DFT results

At the DFT (r2SCAN) level, an O atom (bonded to 1 In, 2 Ga and 1 Zn; 2.53 Å from the defect) at an O vacancy (charge 0; the missing O was bonded to 1 In, 1 Ga and 2 Zn; nearest metals Ga at 1.5 Å, In at 1.9 Å, Zn at 2.4 Å, Zn at 2.5 Å and Zn at 3.6 Å) in low-density amorphous InGaZnO4 (5.24 g/cm³) (remark: such values missed their lab check; a learned potential made the glass) shows a ¹⁷O quadrupole coupling constant (C_Q) of -3.54 MHz and an electric-field-gradient (EFG) asymmetry η of 0.67.